amorphous oxide of In and Zn in the atomic ratio 1:3, Zn atom (bonded to 4 O; 2.49 Å from the defect) at interstitial H (charge -1; as a hydroxyl; nearest metals Zn at 2.3 Å, Zn at 2.3 Å, Zn at 2.4 Å, Zn at 2.5 Å and Zn at 2.7 Å) by DFT (r2SCAN) (remark: such values missed their lab check; a learned potential made the glass; it may ionize in a larger cell; metals trap two of the electrons, and in HSE06 such forms are almost never as stable as charge +1; includes a lasting rearrangement of the glass) => zinc-67 quadrupolar coupling C_Q 13.2 MHz, η<sub>Q</sub> 0.68
bare (-111)-oriented monoclinic HfO<sub>2</sub> surface, recoil ejection of O from the surface, primary knock-on atom O in the topmost position, 2 O–Hf bonds to the slab, directed along the normal toward vacuum, 1.31 nm² cell, 0 K by r2SCAN molecular dynamics (remark: not checked against measurements) => minimum recoil kinetic energy needed to escape the surface 10.7 eV, ratio of threshold recoil energy to frozen-atom removal energy 1.09